Calculated properties

With GGA-PBEsol, we obtain for the (100) surface plane of Mg3PdIn (C2/m) (10.2 Å film) a WF of 3.53 eV. Calculations on a thin (010)-oriented layer of VMo3 (about 9 Å thick ({110} on the underlying cubic axes), with Ta for the outermost V) with optB88-vdW yield a WF of 4.65 eV. With DFT-LDA, we obtain for the (100) surface plane of PdPtGe (I-4m2) (9.9 Å film) a WF of 5.06 eV. With vdW-DF-C09, we obtain for the (010) surface of Zr2Ti3RuN6 (C2/m) (4.6 Å film) a WF of 3.08 eV. With GGA-PBEsol, we obtain for the (001) surface of NbCuTe2 (P21/m) (6.9 Å film) a WF of 4.17 eV. Calculations on a thin (110)-oriented layer of Ir4Co5 (about 11 Å thick ({100} on the underlying cubic axes)) with r²SCAN (remark: doubtful) yield a WF of 4.82 eV. Calculations on the (100) surface of Pt2Pd8Bi (C2/m) (6.9 Å film) with DFT-LDA yield a WF of 5.47 eV. Calculations on the (100) surface plane of Sc3Pt2Al (Immm) (3.5 Å film) with HISS+SOC yield a WF of 3.02 eV. Calculations on the (110) surface plane of Ti2Nb2CN3 (P4mm) (10.8 Å film) with HSE yield a WF of 3.06 eV. Calculations on a (110) film of MnRhTe (about 11 Å thick (on the ordered crystal's own axes), with Cd for the outermost Mn) with vdW-DF2 yield a WF of 4.69 eV. With r²SCAN, we obtain for the (11-20) surface plane of Sc4GaGeC2 (P-6m2) (6.5 Å film) a WF of 2.60 eV. With HSE, we obtain for the (110) surface plane of CaPb (P4/mmm) (12.6 Å film) a WF of 3.26 eV. With BEEF-vdW, we obtain for the (110) surface plane of Ca3Mg2Ga4 (C2/m) (12.4 Å film) a WF of 3.42 eV. Calculations on the (001) surface plane of TiAl8 (I4/mmm) (3.9 Å film) with GAM yield a WF of 4.20 eV. With HSE, we obtain for the (110) surface plane of Pd3CuZn (Cmcm) (7.9 Å film) a WF of 4.60 eV. With GGA-PBEsol, we obtain for the (010) surface plane of HfPd8Al2 (Immm) (10.3 Å film) a WF of 4.68 eV. With GGA-PBEsol, we obtain for a thin (100)-oriented layer of ScHfCu (about 8 Å thick, with Li for the outermost Cu) a WF of 3.21 eV. Calculations on a thin (101)-oriented layer of BaRu2As2 (about 8 Å thick (on the ordered crystal's own axes), with Bi for the outermost As) with GGA-PBEsol yield a WF of 4.18 eV. Calculations on the (100) surface plane of ZrTaCoSi2 (I-4m2) (3.8 Å film) with HSE (remark: doubtful) yield a WF of 3.83 eV. With r²SCAN, we obtain for the (100) surface plane of Fe4ZnGa (C2/m) (7.0 Å film) (remark: doubtful: the cells may differ in a second way, such as a distortion that only some of them made, so their differences needn't come from the stated change) a WF of 4.68 eV. With r²SCAN, we obtain for the (110) surface plane of TiTaWAl (F-43m) (9.0 Å film) a WF of 4.66 eV. Calculations on the (10-10) surface plane of Sc4PtNi2Au (R-3m) (3.9 Å film) with r2SCAN+rVV10 yield a WF of 3.20 eV. With rev-vdW-DF2, we obtain for an ultrathin sheet of NbW4S5Se5 (Cm) (2 layers) (remark: doubtful) a WF of 5.68 eV. Calculations on the (100) surface plane of Pd5Zn2Si (Pbam) (13.4 Å film) with r2SCAN+D3(BJ) yield a WF of 4.49 eV.